First-principles data

Compound, Space group, Case, Theory, Remark, Result
CrB-type VB, Cmcm, -4.5% uniaxial strain along [010], PET-OMAD-S (machine-learned potential), -, strain energy per atom 34.54 meV per atom; σ_uniaxial (tensile > 0) -29.38 GPa
Ca2Ir3As4, P4mm, -0.75% uniaxial strain along [001], TM, -, strain energy per atom 0.362 meV per atom; σ_uniaxial (tensile > 0) -0.783 GPa
tetragonal CrSn₂O₆, No. 136, uniaxially strained by -0.8% along [110], MACE-MPA-0 (machine-learned potential), -, strain energy per atom 0.533 meV per atom; σ_uniaxial (tensile > 0) -2.031 GPa
InCuAl2O4, P-6m2, -2.25% uniaxial strain along [11-20], r²SCAN, -, strain energy per atom 5.620 meV per atom; σ_uniaxial (tensile > 0) -7.354 GPa
tetragonal ZnGa₃, No. 123, uniaxially strained by +1% along [110], r²SCAN, doubtful, strain energy per atom 0.554 meV per atom
tetragonal ordered Cd₀.₂Hg₀.₈Se, No. 82, ε_biax = -1.5% in the (001) plane, PET-MAD-S 1.6+D3(BJ) (machine-learned potential), -, strain energy per atom 1.197 meV per atom; mean in-plane stress σ∥ (positive = tensile) -0.436 GPa
cubic WNi₇, No. 225, uniaxially strained by +2.4% along [111], MEAM (force field), -, strain energy per atom 7.592 meV per atom; σ_uniaxial (tensile > 0) 8.766 GPa
TlGaF6, R-3, -1.5% biaxial strain in the (0001) plane, PBEsol, -, strain energy per atom 0.710 meV per atom; mean in-plane stress σ∥ (positive = tensile) -0.478 GPa
hexagonal SiO₂, No. 180, uniaxially strained by +1.6% along [0001], BKS (force field), -, strain energy per atom 1.158 meV per atom; σ_uniaxial (tensile > 0) 1.714 GPa
monoclinic CaCdNb₄O₁₂, No. 12, uniaxially strained by -1% along [010], PET-OMAD-S (machine-learned potential), -, strain energy per atom 0.701 meV per atom; σ_uniaxial (tensile > 0) -1.705 GPa
rhombohedral InGa₆As₇, No. 160, ε_biax = -0.8% in the (0001) plane, PBEsol, -, strain energy per atom 1.550 meV per atom; mean in-plane stress σ∥ (positive = tensile) -1.226 GPa
PtCu5Al4, P3m1, -2.4% biaxial strain in the (0001) plane, SevenNet-l3i5 (machine-learned potential), -, strain energy per atom 12.81 meV per atom; mean in-plane stress σ∥ (positive = tensile) -6.676 GPa